Relaxed structures from a DFT study of B on Mg's site in MgZn7Se8 (F-43m)

They can include metastable forms and reference structures, such as a clean host or a free molecule. Learned potentials proposed many of the starting structures, and made any amorphous part.

A periodic cell (BMg3Se32Zn28, charge +1), relaxed in r2SCAN:
64
Lattice="0 11.4043 0 -11.4043 0 0 0 0 11.4043" pbc="T T T"
Zn -2.802 2.8 0.044
Zn -8.602 8.6 0.045
Se -10.168 1.235 1.228
Se -1.223 10.179 1.221
Se -4.281 1.423 1.42
Se -7.2 4.203 1.428
Se -1.421 4.283 1.421
Se -9.98 7.121 1.419
Se -4.196 7.205 1.43
Se -7.118 9.981 1.421
Zn -2.8 0.042 2.798
Zn -0.043 2.8 2.801
Zn -11.362 8.603 2.796
Zn -8.602 11.359 2.799
Zn -5.727 2.853 2.852
Zn -8.549 5.678 2.85
Zn -2.857 5.722 2.854
Zn -5.681 8.544 2.854
Se -7.204 1.435 4.196
Se -9.963 4.197 4.195
Se -1.432 7.205 4.195
Se -4.197 9.969 4.195
Se -1.423 1.424 4.28
Se -4.272 4.272 4.271
Se -7.128 7.128 4.272
Se -9.974 9.976 4.278
Mg -5.699 0.003 5.697
Zn -8.549 2.85 5.681
Zn -2.854 2.853 5.727
Mg -11.398 5.702 5.696
Zn -5.702 5.696 5.7
Zn -8.546 8.546 5.728
Zn -2.856 8.544 5.68
Zn -11.399 11.402 5.699
Se -9.977 1.426 7.118
Se -7.127 4.275 7.128
Se -4.273 7.127 7.127
Se -1.422 9.98 7.117
Se -4.196 1.432 7.202
Se -1.428 4.202 7.2
Se -9.969 7.204 7.202
Se -7.202 9.976 7.202
Zn -5.68 2.849 8.548
Zn -8.549 5.724 8.547
Zn -2.852 5.678 8.548
Zn -5.727 8.546 8.546
Zn -8.607 0.041 8.605
Zn -11.364 2.796 8.602
Zn -0.045 8.601 8.602
Zn -2.799 11.359 8.601
Se -7.12 1.426 9.975
Se -4.195 4.196 9.962
Se -9.972 4.28 9.97
Se -1.42 7.121 9.978
Se -7.202 7.204 9.967
Se -4.278 9.977 9.973
Se -1.231 1.235 10.171
Se -10.169 10.172 10.171
B -11.398 0.007 11.398
Zn -8.602 2.798 11.362
Zn -11.399 5.695 11.397
Mg -5.695 5.701 11.396
Zn -2.795 8.605 11.36
Zn -5.701 11.402 11.397

A periodic cell (BMg3Se32Zn28, charge -1), relaxed in r2SCAN with forces of up to 0.17 eV/Å left:
64
Lattice="0 11.4043 0 -11.4043 0 0 0 0 11.4043" pbc="T T T"
Zn -2.809 2.72 0.047
Zn -0.033 5.628 0.025
Mg -5.579 5.826 0.037
Zn -8.686 8.596 0.049
Zn -5.777 11.37 0.024
Zn -8.498 2.907 0.12
Se -4.048 7.356 1.315
Se -4.324 1.386 1.444
Se -9.918 1.488 1.366
Se -1.446 4.22 1.45
Se -10.018 7.081 1.447
Se -7.064 4.34 1.484
Se -7.185 9.96 1.451
Se -0.873 10.538 1.598
Zn -2.915 5.784 2.75
Zn -5.622 8.489 2.749
Zn -2.819 0.004 2.808
Zn -8.624 0.091 2.821
Zn -11.313 2.783 2.82
Zn -0.001 8.587 2.804
Zn -5.698 2.877 2.89
Zn -8.527 5.705 2.89
Se -1.456 7.169 4.214
Se -4.236 9.946 4.213
Se -7.162 1.469 4.261
Se -1.423 1.452 4.3
Se -9.936 4.243 4.263
Se -4.242 4.315 4.271
Se -7.093 7.164 4.27
Se -9.957 9.978 4.298
Zn -8.559 2.845 5.733
Zn -2.826 2.869 5.7
Zn -5.726 5.681 5.695
Mg -0.042 5.667 5.721
Zn -2.873 8.531 5.677
Zn -8.538 8.58 5.702
Mg -5.738 11.362 5.719
Zn -0.032 11.372 5.692
Se -10.007 1.398 7.14
Se -4.269 1.485 7.126
Se -9.921 7.138 7.128
Se -4.302 7.102 7.136
Se -1.461 9.953 7.119
Se -1.423 4.138 7.248
Se -7.133 4.272 7.16
Se -7.267 9.982 7.25
Zn -2.922 0.014 8.519
Zn -2.895 5.606 8.537
Zn -11.401 8.488 8.511
Zn -5.8 8.509 8.538
Zn -5.723 2.818 8.588
Zn -8.587 5.682 8.588
Zn -8.715 0.022 8.706
Zn -11.383 2.688 8.704
Se -1.393 6.986 9.882
Se -4.42 10.01 9.882
Se -7.165 1.429 10.013
Se -9.977 4.239 10.011
Se -4.229 4.166 9.997
Se -7.241 7.178 9.998
Se -1.386 1.106 10.121
Se -10.3 10.015 10.112
Zn -2.259 9.145 10.612
B -0.829 10.574 10.945

A periodic cell (BMg3Se32Zn28, net moment 1 μB), relaxed in r2SCAN:
64
Lattice="0 11.4043 0 -11.4043 0 0 0 0 11.4043" pbc="T T T"
Zn -8.592 2.813 0.113
Zn -2.764 2.781 0.059
Zn -8.626 8.642 0.059
Se -1.316 10.089 1.166
Se -10.029 1.376 1.38
Se -4.288 1.429 1.415
Se -1.394 4.262 1.445
Se -9.977 7.116 1.414
Se -4.226 7.18 1.438
Se -7.144 10.011 1.443
Se -7.14 4.265 1.469
Zn -8.596 0.11 2.822
Zn -2.771 0.066 2.757
Zn -11.294 2.809 2.823
Zn -2.833 5.714 2.829
Zn -11.339 8.634 2.757
Zn -5.692 8.573 2.829
Zn -5.691 2.879 2.877
Zn -8.525 5.715 2.877
Se -1.425 7.229 4.165
Se -4.178 9.981 4.164
Se -1.404 1.439 4.258
Se -7.143 1.477 4.261
Se -9.927 4.262 4.26
Se -4.242 4.297 4.291
Se -7.108 7.163 4.292
Se -9.966 10.002 4.259
Zn -2.84 2.825 5.715
Zn -8.531 2.873 5.721
Zn -5.705 5.7 5.72
Mg -0.03 5.712 5.7
Zn -2.857 8.55 5.666
Zn -8.58 8.566 5.716
Mg -5.694 11.376 5.7
Zn -0.019 11.387 5.681
Se -9.984 1.419 7.113
Se -4.272 7.133 7.128
Se -1.438 9.967 7.107
Se -4.234 1.438 7.18
Se -1.435 4.181 7.211
Se -7.117 4.289 7.17
Se -9.967 7.171 7.18
Se -7.224 9.972 7.211
Zn -2.864 5.664 8.549
Zn -5.741 8.541 8.55
Zn -8.638 0.041 8.625
Zn -11.362 2.768 8.624
Zn -5.704 2.819 8.582
Zn -8.586 5.702 8.583
Zn -0.048 8.556 8.568
Zn -2.851 11.358 8.568
Se -7.155 1.43 10.005
Se -4.189 4.172 9.974
Se -9.975 4.251 10.006
Se -1.44 7.101 9.967
Se -7.234 7.217 9.975
Se -4.305 9.964 9.968
Se -1.326 1.178 10.077
Se -10.229 10.08 10.078
B -0.537 10.87 10.852
Mg -5.694 5.711 11.371
Zn -0.018 5.678 11.393
Zn -2.841 8.564 11.362
Zn -5.727 11.388 11.393

A periodic cell (BMg7Se64Zn56, charge +1), relaxed in r2SCAN:
128
Lattice="-11.4043 0 11.4043 0 11.4043 11.4043 -11.4043 11.4043 0" pbc="T T T"
Zn -2.8 2.801 0.05
Zn -8.607 8.608 0.049
B -11.405 11.402 0.005
Zn -2.801 0.054 2.801
Zn -0.051 2.802 2.801
Zn -11.357 8.608 2.8
Zn -8.607 11.36 2.799
Zn -5.714 2.862 2.861
Zn -8.546 5.695 2.859
Zn -2.861 5.715 2.861
Zn -5.695 8.547 2.86
Se -4.277 4.276 4.277
Se -7.13 7.128 4.276
Se -9.982 9.983 4.284
Se -12.826 12.827 4.287
Zn -8.548 2.859 5.696
Zn -2.862 2.862 5.714
Zn -5.705 5.703 5.705
Zn -8.546 8.547 5.711
Zn -2.86 8.546 5.694
Zn -14.251 8.561 5.691
Zn -11.405 11.405 5.727
Zn -8.559 14.252 5.692
Se -7.131 4.273 7.132
Se -4.276 7.128 7.13
Se -12.834 9.974 7.131
Se -9.975 12.833 7.13
Se -9.954 7.157 7.157
Se -7.158 9.953 7.159
Se -15.654 12.856 7.158
Se -12.856 15.651 7.159
Zn -5.696 2.859 8.548
Zn -8.548 5.712 8.547
Zn -2.859 5.695 8.546
Zn -5.712 8.547 8.547
Zn -8.61 0.051 8.609
Zn -11.359 2.798 8.609
Zn -14.25 5.694 8.558
Zn -17.121 8.563 8.56
Zn -11.401 8.556 8.554
Zn -0.049 8.608 8.606
Zn -14.255 11.41 8.555
Zn -8.556 11.402 8.555
Zn -2.798 11.36 8.608
Zn -11.409 14.255 8.556
Zn -5.692 14.252 8.56
Zn -8.561 17.121 8.561
Se -9.944 9.944 9.944
Se -12.864 12.864 9.945
Se -9.986 4.284 9.985
Se -12.834 7.131 9.976
Se -7.157 7.157 9.954
Se -15.679 9.975 9.976
Se -4.284 9.984 9.983
Se -18.525 12.823 9.987
Se -7.131 12.833 9.976
Se -15.651 15.651 9.953
Se -9.976 15.678 9.976
Se -12.826 18.525 9.984
Zn -8.608 2.799 11.357
Zn -11.406 5.728 11.406
Zn -14.255 8.557 11.408
Zn -8.555 8.556 11.401
Zn -2.798 8.609 11.357
Zn -17.083 11.404 11.407
Mg -11.404 11.404 11.404
Zn -5.727 11.405 11.405
Zn -14.254 14.256 11.401
Zn -8.556 14.256 11.409
Mg -17.105 17.107 11.427
Zn -11.405 17.085 11.405
Se -21.578 12.637 12.639
Se -12.638 21.576 12.64
Se -12.827 4.284 12.827
Se -9.976 7.131 12.834
Se -18.526 9.983 12.828
Se -7.131 9.974 12.834
Se -15.678 12.834 12.835
Se -4.286 12.827 12.826
Se -18.618 15.597 12.844
Se -12.834 15.679 12.835
Se -9.984 18.525 12.827
Se -15.596 18.618 12.844
Se -15.652 7.159 12.856
Se -12.865 9.945 12.865
Se -9.945 12.864 12.864
Se -7.159 15.651 12.856
Zn -8.559 5.694 14.25
Zn -17.119 14.253 14.25
Zn -11.409 8.557 14.255
Zn -5.692 8.561 14.251
Zn -14.254 11.403 14.254
Zn -8.555 11.41 14.255
Zn -11.402 14.256 14.254
Zn -14.25 17.121 14.25
Se -18.616 12.844 15.597
Se -21.369 15.597 15.596
Se -12.843 18.617 15.598
Se -15.596 21.37 15.596
Se -12.855 7.157 15.653
Se -15.65 9.953 15.651
Se -9.975 9.975 15.679
Se -12.834 12.834 15.679
Se -7.158 12.856 15.654
Se -15.679 15.679 15.678
Se -9.953 15.65 15.651
Se -18.535 18.536 15.68
Zn -8.56 8.563 17.119
Mg -17.106 11.424 17.107
Zn -11.407 11.404 17.083
Zn -14.25 14.254 17.118
Mg -22.786 17.106 17.108
Zn -17.108 17.108 17.108
Mg -11.425 17.106 17.106
Mg -17.107 22.785 17.108
Se -12.828 9.983 18.526
Se -9.987 12.824 18.525
Se -18.537 15.679 18.537
Se -15.68 18.536 18.536
Se -15.596 12.844 18.617
Se -12.843 15.597 18.618
Se -21.37 18.618 18.617
Se -18.619 21.372 18.619
Se -15.596 15.597 21.369
Se -18.617 18.618 21.371
Se -12.636 12.634 21.582
Se -21.578 21.576 21.579
Mg -17.107 17.107 22.788

A periodic cell (BMg7Se64Zn56, charge -1), relaxed in r2SCAN:
128
Lattice="-11.4043 0 11.4043 0 11.4043 11.4043 -11.4043 11.4043 0" pbc="T T T"
Zn -2.804 0.012 2.797
Zn -2.863 5.665 2.817
Zn -5.744 8.545 2.816
Zn -11.397 8.609 2.795
Se -4.295 4.25 4.256
Se -7.155 7.108 4.256
Se -9.946 9.986 4.283
Se -12.821 12.857 4.281
Zn -2.861 2.82 5.682
Zn -5.734 5.673 5.672
Zn -8.585 8.544 5.684
Zn -2.872 8.532 5.673
Zn -11.409 11.399 5.669
Se -7.154 4.25 7.117
Se -9.967 7.137 7.147
Se -4.306 7.097 7.09
Se -7.19 9.943 7.119
Se -12.834 9.973 7.121
Se -15.672 12.841 7.146
Se -9.975 12.833 7.104
Se -12.868 15.616 7.118
Zn -5.733 2.82 8.55
Zn -2.893 5.63 8.49
Zn -11.421 8.537 8.535
Zn -5.775 8.513 8.492
Zn -14.273 11.39 8.535
Zn -8.57 11.396 8.525
Zn -11.415 14.24 8.526
Zn -8.587 5.673 8.551
Zn -8.694 0.02 8.694
Zn -11.388 2.712 8.693
Se -12.807 18.398 9.845
Se -7.175 7.125 9.933
Se -9.955 9.933 9.924
Se -4.411 10.002 9.855
Se -12.873 12.85 9.927
Se -15.681 15.631 9.932
Se -9.976 4.247 9.998
Se -12.836 7.113 9.981
Se -15.694 9.971 9.98
Se -18.559 12.832 9.997
Se -7.143 12.828 9.953
Se -9.981 15.665 9.953
Zn -2.255 9.148 10.602
B -0.826 10.573 10.933
Zn -11.412 5.668 11.406
Zn -14.272 8.538 11.394
Zn -8.561 8.537 11.381
Zn -17.142 11.398 11.406
Mg -11.416 11.388 11.385
Zn -5.744 11.385 11.386
Zn -2.784 14.121 11.441
Zn -14.272 14.248 11.381
Zn -8.571 14.241 11.381
Zn -11.428 17.07 11.383
Mg -5.721 17.085 11.371
Mg -16.964 17.247 11.44
Zn -8.688 20.025 11.438
Zn -19.909 14.305 11.519
Se -21.355 12.86 12.72
Se -15.436 18.782 12.713
Se -12.823 4.229 12.829
Se -15.672 7.139 12.842
Se -9.98 7.113 12.824
Se -7.138 9.949 12.823
Se -18.581 9.986 12.828
Se -15.696 12.828 12.823
Se -9.959 12.849 12.845
Se -4.312 12.788 12.825
Se -7.181 15.629 12.849
Se -12.86 15.673 12.822
Se -10.022 18.498 12.823
Se -12.876 9.934 12.853
Se -18.462 15.753 12.862
Se -12.283 21.94 12.995
Zn -11.417 8.533 14.239
Zn -14.278 11.395 14.239
Zn -8.567 11.381 14.232
Zn -20.037 11.511 14.197
Zn -22.705 14.179 14.195
Zn -11.43 14.245 14.23
Zn -5.728 14.23 14.247
Zn -8.582 17.085 14.247
Zn -14.307 17.224 14.161
Zn -16.993 19.91 14.161
Zn -17.09 14.3 14.262
Zn -19.914 17.127 14.262
Se -12.882 7.134 15.623
Se -15.673 9.925 15.622
Se -7.183 12.83 15.65
Se -18.554 12.891 15.629
Se -9.978 15.623 15.648
Se -21.32 15.657 15.626
Se -12.843 18.595 15.616
Se -15.618 21.367 15.617
Se -9.99 9.963 15.668
Se -12.845 12.82 15.667
Se -15.637 15.731 15.664
Se -18.48 18.576 15.664
Mg -11.4 5.685 17.079
Zn -8.521 8.571 17.089
Mg -17.12 11.408 17.08
Zn -11.439 11.374 17.092
Zn -8.581 14.229 17.105
Zn -19.938 14.275 17.091
Zn -14.24 14.291 17.091
Zn -17.088 17.126 17.092
Mg -11.454 17.079 17.115
Zn -14.254 19.959 17.08
Mg -17.133 22.756 17.117
Se -12.863 9.948 18.508
Se -10.016 12.793 18.538
Se -15.652 12.892 18.521
Se -18.514 15.698 18.537
Se -21.32 18.56 18.518
Se -15.676 18.537 18.555
Se -12.834 15.565 18.652
Se -18.65 21.376 18.651
Zn -14.307 11.425 19.919
Zn -22.793 19.91 19.908
Zn -17.098 14.26 19.953
Zn -19.956 17.117 19.952
Zn -14.255 17.074 19.97
Zn -17.141 19.96 19.97
Se -15.599 15.574 21.385
Se -18.637 18.611 21.385
Se -12.771 12.523 21.515
Se -21.687 21.435 21.508

A periodic cell (BMg3Se32Zn28, charge +1), relaxed in HSE06:
64
Lattice="0 11.4043 0 -11.4043 0 0 0 0 11.4043" pbc="T T T"
Zn -2.788 2.788 0.049
Zn -8.614 8.613 0.048
Se -10.177 1.224 1.223
Se -1.216 10.187 1.219
Se -4.281 1.421 1.419
Se -7.203 4.197 1.417
Se -1.421 4.286 1.419
Se -9.979 7.12 1.42
Se -4.192 7.209 1.419
Se -7.115 9.979 1.419
Zn -2.791 0.045 2.789
Zn -0.05 2.79 2.789
Zn -5.722 2.85 2.849
Zn -8.55 5.68 2.849
Zn -11.358 8.612 2.786
Zn -8.611 11.352 2.789
Zn -2.853 5.721 2.851
Zn -5.681 8.548 2.851
Se -7.207 1.424 4.191
Se -9.978 4.195 4.19
Se -1.421 7.209 4.192
Se -4.193 9.979 4.192
Se -1.42 1.42 4.279
Se -4.27 4.272 4.269
Se -7.129 7.131 4.27
Se -9.982 9.981 4.277
Mg -5.698 0.001 5.697
Zn -8.553 2.849 5.681
Zn -2.849 2.849 5.72
Mg -11.397 5.704 5.697
Zn -5.701 5.699 5.699
Zn -2.852 8.549 5.681
Zn -8.552 8.552 5.719
Zn -11.402 11.401 5.7
Se -9.979 1.422 7.118
Se -7.127 4.272 7.125
Se -4.27 7.131 7.127
Se -1.419 9.98 7.115
Se -4.192 1.424 7.206
Se -1.419 4.197 7.202
Se -9.975 7.21 7.207
Se -7.204 9.98 7.203
Zn -2.85 5.68 8.55
Zn -8.613 0.042 8.612
Zn -11.359 2.789 8.612
Zn -5.682 2.849 8.552
Zn -8.551 5.718 8.551
Zn -5.721 8.551 8.55
Zn -0.049 8.611 8.611
Zn -2.79 11.351 8.611
Se -7.118 1.423 9.977
Se -4.19 4.193 9.978
Se -9.978 4.283 9.978
Se -1.422 7.12 9.979
Se -7.209 7.211 9.976
Se -4.279 9.979 9.981
Se -1.221 1.223 10.174
Se -10.177 10.18 10.174
B -11.398 0.003 11.398
Zn -8.613 2.787 11.358
Zn -11.402 5.699 11.401
Mg -5.697 5.704 11.395
Zn -2.785 8.615 11.358
Zn -5.701 11.401 11.401

A periodic cell (BMg3Se32Zn28, net moment 1 μB), relaxed in HSE06:
64
Lattice="0 11.4043 0 -11.4043 0 0 0 0 11.4043" pbc="T T T"
Zn -8.601 2.804 0.127
Zn -2.773 2.777 0.068
Zn -8.629 8.633 0.068
Se -1.302 10.103 1.171
Se -10.058 1.348 1.356
Se -4.298 1.423 1.417
Se -9.983 7.108 1.417
Se -4.227 7.179 1.433
Se -7.148 10.012 1.45
Se -7.137 4.268 1.463
Se -1.394 4.258 1.45
Zn -8.6 0.122 2.814
Zn -2.773 0.068 2.767
Zn -11.283 2.805 2.814
Zn -2.837 5.71 2.835
Zn -11.337 8.632 2.768
Zn -5.696 8.568 2.835
Zn -5.693 2.878 2.875
Zn -8.528 5.712 2.875
Se -1.423 7.22 4.171
Se -4.186 9.982 4.171
Se -1.396 1.448 4.255
Se -7.139 1.473 4.266
Se -9.933 4.266 4.266
Se -4.244 4.293 4.292
Se -7.113 7.161 4.292
Se -9.957 10.01 4.255
Zn -2.838 2.829 5.712
Zn -8.531 2.874 5.719
Zn -5.702 5.704 5.71
Mg -0.032 5.711 5.704
Zn -2.857 8.548 5.66
Zn -8.576 8.568 5.712
Mg -5.694 11.373 5.704
Zn -0.018 11.387 5.678
Se -9.985 1.42 7.106
Se -4.272 7.134 7.129
Se -1.44 9.966 7.097
Se -4.233 1.435 7.176
Se -1.425 4.179 7.211
Se -7.113 4.293 7.164
Se -9.971 7.173 7.176
Se -7.227 9.981 7.211
Zn -2.859 5.66 8.548
Zn -5.745 8.546 8.548
Zn -8.636 0.057 8.629
Zn -11.348 2.769 8.629
Zn -5.701 2.825 8.576
Zn -8.58 5.705 8.577
Zn -0.054 8.558 8.564
Zn -2.847 11.352 8.564
Se -7.154 1.444 10.011
Se -4.189 4.176 9.98
Se -9.961 4.251 10.011
Se -1.439 7.096 9.967
Se -7.23 7.216 9.98
Se -4.309 9.966 9.967
Se -1.321 1.179 10.084
Se -10.227 10.084 10.084
B -0.545 10.861 10.842
Mg -5.693 5.713 11.368
Zn -0.016 5.674 11.392
Zn -2.835 8.57 11.36
Zn -5.732 11.389 11.391

A periodic cell (BMg3Se32Zn28, charge -1), relaxed in HSE06:
64
Lattice="0 11.4043 0 -11.4043 0 0 0 0 11.4043" pbc="T T T"
Zn -0.035 5.629 0.016
Mg -5.573 5.832 0.034
Zn -5.777 11.37 0.016
Zn -2.799 2.715 0.057
Zn -8.506 2.899 0.133
Zn -8.69 8.606 0.057
Se -9.952 1.454 1.34
Se -4.038 7.367 1.302
Se -4.326 1.383 1.444
Se -10.023 7.079 1.444
Se -1.442 4.226 1.454
Se -7.058 4.347 1.479
Se -7.18 9.963 1.454
Se -0.848 10.557 1.597
Zn -2.809 0.002 2.798
Zn -8.631 0.093 2.809
Zn -11.312 2.775 2.809
Zn -2.911 5.787 2.752
Zn -5.619 8.495 2.752
Zn 0.001 8.596 2.798
Zn -5.7 2.871 2.892
Zn -8.535 5.705 2.892
Se -1.449 7.171 4.214
Se -4.234 9.956 4.214
Se -7.163 1.46 4.268
Se -1.42 1.451 4.293
Se -9.945 4.243 4.269
Se -4.241 4.314 4.268
Se -7.091 7.164 4.268
Se -9.955 9.985 4.293
Zn -8.559 2.846 5.735
Zn -2.829 2.867 5.695
Zn -5.718 5.688 5.692
Mg -0.044 5.669 5.722
Zn -2.873 8.533 5.678
Zn -8.539 8.577 5.696
Mg -5.736 11.361 5.722
Zn -0.037 11.369 5.693
Se -10.01 1.396 7.143
Se -4.272 1.483 7.124
Se -9.923 7.134 7.125
Se -4.301 7.104 7.139
Se -1.46 9.946 7.127
Se -1.423 4.141 7.243
Se -7.129 4.277 7.158
Se -7.264 9.982 7.243
Zn -2.919 0.014 8.52
Zn -2.901 5.603 8.539
Zn -11.393 8.488 8.52
Zn -5.802 8.504 8.54
Zn -5.728 2.818 8.587
Zn -8.588 5.679 8.587
Zn -8.713 0.015 8.705
Zn -11.39 2.692 8.705
Se -1.4 6.988 9.88
Se -4.418 10.005 9.88
Se -7.175 1.433 10.015
Se -9.972 4.23 10.015
Se -4.229 4.157 10.008
Se -7.248 7.176 10.008
Se -1.383 1.105 10.123
Se -10.3 10.023 10.123
Zn -2.263 9.142 10.641
B -0.823 10.583 10.948

A periodic cell (BMg3Se32Zn28, net moment 1 μB), relaxed in HSE06:
64
Lattice="0 11.4043 0 -11.4043 0 0 0 0 11.4043" pbc="T T T"
Zn -2.791 2.786 0.036
Zn 0 5.698 0
Zn -8.613 8.609 0.037
B -11.401 11.399 0
Zn -5.703 11.401 -0.001
Se -10.179 1.221 1.227
Se -1.22 10.18 1.216
Se -4.281 1.421 1.421
Se -7.203 4.196 1.427
Se -1.423 4.278 1.42
Se -9.977 7.118 1.423
Se -4.193 7.204 1.425
Se -7.12 9.977 1.421
Zn -2.791 0.041 2.79
Zn -0.039 2.787 2.79
Zn -11.358 8.609 2.789
Zn -8.613 11.36 2.79
Zn -5.723 2.848 2.854
Zn -8.55 5.675 2.854
Zn -2.852 5.713 2.852
Zn -5.684 8.546 2.851
Se -7.208 1.426 4.197
Se -9.972 4.191 4.198
Se -1.426 7.205 4.192
Se -4.194 9.972 4.193
Se -1.423 1.421 4.28
Se -4.272 4.273 4.271
Se -7.127 7.128 4.27
Se -9.979 9.977 4.28
Zn -8.552 2.846 5.685
Zn -2.856 2.849 5.721
Mg -11.399 5.699 5.699
Zn -5.702 5.699 5.7
Zn -8.551 8.543 5.722
Zn -2.852 8.546 5.682
Mg -5.701 11.403 5.699
Zn 0 11.4 5.702
Se -9.98 1.42 7.122
Se -7.127 4.271 7.125
Se -4.271 7.128 7.125
Se -1.423 9.977 7.119
Se -4.2 1.426 7.206
Se -1.429 4.196 7.202
Se -9.972 7.199 7.208
Se -7.203 9.971 7.202
Zn -5.688 2.847 8.55
Zn -2.855 5.675 8.549
Zn -5.723 8.543 8.55
Zn -8.613 0.032 8.611
Zn -11.371 2.785 8.613
Zn -8.552 5.709 8.551
Zn -0.039 8.608 8.611
Zn -2.792 11.361 8.612
Se -7.124 1.42 9.979
Se -4.2 4.191 9.971
Se -9.982 4.276 9.979
Se -1.423 7.117 9.977
Se -7.209 7.201 9.972
Se -4.282 9.977 9.977
Se -1.228 1.217 10.18
Se -10.178 10.171 10.175
Zn -8.614 2.787 11.367
Mg -5.701 5.699 11.398
Zn -2.792 8.608 11.355

A periodic cell (BMg3Se32Zn28, charge +1), relaxed in DD-RSH-CAM:
64
Lattice="0 11.4043 0 -11.4043 0 0 0 0 11.4043" pbc="T T T"
Zn -2.788 2.787 0.044
Zn -8.614 8.614 0.043
Se -10.184 1.217 1.217
Se -1.211 10.193 1.213
Se -4.281 1.421 1.42
Se -7.195 4.207 1.409
Se -1.422 4.285 1.42
Se -9.979 7.121 1.421
Se -4.2 7.201 1.413
Se -7.117 9.978 1.42
Zn -2.79 0.04 2.788
Zn -0.045 2.789 2.788
Zn -5.722 2.85 2.848
Zn -8.55 5.68 2.849
Zn -11.363 8.613 2.786
Zn -8.612 11.357 2.788
Zn -2.852 5.72 2.851
Zn -5.681 8.548 2.851
Se -7.2 1.416 4.2
Se -9.985 4.202 4.199
Se -1.415 7.2 4.2
Se -4.202 9.985 4.201
Se -1.42 1.42 4.278
Se -4.27 4.271 4.269
Se -7.129 7.131 4.27
Se -9.981 9.98 4.277
Mg -5.697 0.002 5.696
Zn -8.553 2.849 5.681
Zn -2.849 2.85 5.72
Mg -11.396 5.705 5.696
Zn -5.701 5.699 5.699
Zn -2.852 8.549 5.681
Zn -8.551 8.552 5.719
Zn -11.402 11.401 5.699
Se -9.979 1.422 7.118
Se -7.128 4.271 7.126
Se -4.27 7.131 7.127
Se -1.42 9.98 7.117
Se -4.2 1.417 7.198
Se -1.411 4.207 7.193
Se -9.983 7.202 7.199
Se -7.196 9.988 7.194
Zn -2.85 5.68 8.549
Zn -5.721 8.551 8.55
Zn -8.613 0.038 8.613
Zn -11.363 2.789 8.612
Zn -5.682 2.849 8.551
Zn -8.551 5.719 8.551
Zn -0.044 8.612 8.612
Zn -2.789 11.357 8.611
Se -7.118 1.423 9.977
Se -4.198 4.201 9.985
Se -9.978 4.282 9.978
Se -1.422 7.121 9.979
Se -7.201 7.203 9.983
Se -4.279 9.979 9.98
Se -1.215 1.216 10.181
Se -10.184 10.186 10.181
B -11.398 0.003 11.398
Zn -8.614 2.787 11.363
Zn -11.402 5.699 11.401
Mg -5.696 5.705 11.394
Zn -2.784 8.616 11.363
Zn -5.701 11.401 11.401

A periodic cell (BMg3Se32Zn28, net moment 1 μB), relaxed in DD-RSH-CAM:
64
Lattice="0 11.4043 0 -11.4043 0 0 0 0 11.4043" pbc="T T T"
Zn -8.604 2.801 0.128
Zn -2.77 2.776 0.065
Zn -8.63 8.635 0.065
Se -1.294 10.112 1.17
Se -10.072 1.333 1.343
Se -4.299 1.422 1.416
Se -9.983 7.107 1.416
Se -4.234 7.172 1.426
Se -7.131 4.274 1.455
Se -1.394 4.257 1.453
Se -7.149 10.011 1.452
Zn -8.602 0.123 2.812
Zn -2.77 0.066 2.766
Zn -11.282 2.803 2.812
Zn -2.837 5.711 2.835
Zn -11.34 8.635 2.766
Zn -5.695 8.569 2.835
Zn -5.692 2.877 2.874
Zn -8.528 5.713 2.874
Se -1.415 7.214 4.178
Se -4.192 9.99 4.178
Se -1.396 1.449 4.255
Se -7.133 1.466 4.272
Se -9.94 4.272 4.272
Se -4.244 4.293 4.293
Se -7.112 7.161 4.293
Se -9.956 10.009 4.255
Zn -2.837 2.83 5.712
Zn -8.531 2.874 5.72
Zn -5.702 5.704 5.71
Mg -0.032 5.712 5.703
Zn -2.857 8.548 5.66
Zn -8.575 8.568 5.712
Mg -5.694 11.373 5.703
Zn -0.018 11.387 5.677
Se -9.987 1.419 7.105
Se -4.272 7.134 7.13
Se -1.44 9.966 7.097
Se -4.239 1.428 7.17
Se -1.416 4.186 7.205
Se -7.112 4.293 7.165
Se -9.978 7.166 7.17
Se -7.22 9.989 7.205
Zn -2.859 5.66 8.547
Zn -5.745 8.546 8.547
Zn -8.637 0.056 8.631
Zn -11.35 2.769 8.631
Zn -5.7 2.826 8.577
Zn -8.579 5.705 8.577
Zn -0.052 8.56 8.566
Zn -2.845 11.354 8.566
Se -7.155 1.446 10.011
Se -9.96 4.25 10.011
Se -4.195 4.182 9.987
Se -1.439 7.095 9.968
Se -7.223 7.21 9.987
Se -4.31 9.966 9.968
Se -1.313 1.177 10.093
Se -10.229 10.093 10.093
B -0.555 10.851 10.833
Mg -5.693 5.713 11.367
Zn -0.015 5.673 11.392
Zn -2.833 8.572 11.363
Zn -5.732 11.39 11.392
